First-principles data

gaseous Mo(EtCp)(CO)2, name: dicarbonyl(ethylcyclopentadienyl)molybdenum / binary-encounter-Bethe (BEB) theory on Hartree-Fock orbitals with an ωB97M-V threshold (remark: not checked against measurements; its ionization threshold is unsure) / electron collisional ionisation rate coefficient in a Maxwellian plasma with kT_e = 2 eV 1.6e-15 m³/s / electron collisional ionisation rate coefficient in a Maxwellian plasma with kT_e = 3 eV 8.4e-15 m³/s
amorphous ternary oxide containing indium and gallium in a mole ratio of 2 to 1, O atom (bonded to 3 In and 1 Ga at 1.85 to 2.33 Å), undefected host, quenched structure no. 6 / r²SCAN with semicore states (remark: such values missed their lab check; a learned potential made the glass; the sign means little, as η is near 1) / nuclear quadrupole coupling constant C_Q of ¹⁷O -3.22 MHz
Ge(110) surface with H termination, reaction GeH3SiH3(g) + H* → GeH3* + SiH4(g) (exchange with a surface group; the molecule's Ge atom gives one of its own H atoms to the leaving group, and takes the surface's) at a surface Ge atom, 1.36 nm² surface cell / ωB97M-V//r²SCAN+rVV10 (remark: not checked against measurements) / energy of adsorption before reaction, with negative values for bound states -0.31 eV / energy of reaction between isolated reactants and isolated products -0.41 eV / reaction energy ΔE, separated reactants → adsorbed products (before desorption) -0.59 eV / desorption energy of the gaseous product 0.18 eV
clean AlSb(110), reaction CCl4(g) → CCl3* + Cl* (dissociative adsorption; CCl3 goes to the Sb atom and Cl to the Al atom) at two bonded surface atoms (bare Al and bare Sb), 1.61 nm² cell / r²SCAN+rVV10 / C–Sb distance for the bond formed in the reaction, in the product 2.24 angstrom / Cl–Al distance for the bond formed in the reaction, in the product 2.13 angstrom
unfunctionalized (101̄0) face of ZnO in the wurtzite structure, O atom (in CHO2; bonded to C, and to Zn of the surface; one of 2 alike) of reacted HCOOH (split into CHO2 (on Zn) and H (on O)), θ = 0.75 nm⁻² / r²SCAN ΔSCF on r²SCAN+rVV10 geometries (remark: not checked against measurements; other products may be lower) / O 1s binding energy shift relative to O bonded to C in gas-phase HCOOH -1.55 eV / initial-state component of the O 1s binding energy shift with respect to O bound to C in gaseous HCOOH 0.39 eV / final-state term of ΔBE(O 1s) vs. gas-phase HCOOH (reference O bonded to C) -1.94 eV
the aqueous cleavage of the Si-Si bond of SiHF-Si on an edge of a ten-atom cage cut from silicon and capped with H, as on a (100) face (a cluster model of silicon) by NH2O⁻, 3 further explicit waters, etchant at 1 mol/L, an alternative to the lowest path found, associative path / ωB97M-V/SMD//B3LYP-D4 (remark: this method missed its lab check; rough, as a constrained structure stands in for a saddle) / Gibbs free energy barrier at 25 °C (largest rise from the reactants or any preceding minimum) 69.4 kJ/mol
zinc-blende CdS [F-43m], interstitial Fe / HSE06 hybrid DFT (remark: a lower state may be missing; a further charge may be stable; this method missed its lab check) / highest stable charge state 2 e / q_min (lowest stable charge state) 0.00 e
amorphous 2:1:2 indium-gallium-zinc oxide, O atom (bonded to 2 Ga and 1 Zn; 1.76 Å from the defect) at an O vacancy holding two H (charge +2; as one H on metal and a hydroxyl; the missing O was bonded to 1 In, 1 Ga and 1 Zn; nearest metals Ga at 1.7 Å, In at 2.3 Å, Zn at 2.4 Å, In at 3.3 Å and Zn at 3.4 Å) / r2SCAN meta-GGA (remark: such values missed their lab check; a learned potential made the glass) / nuclear quadrupole coupling constant C_Q of ¹⁷O 3.40 MHz / quadrupolar asymmetry 0.48